Simulation summary

Li₂ZnZrSb₈O₁₆ in C222, No. 21 was studied in r2SCAN+rVV10, where its volume per atom equals 15.3 Å³ per atom.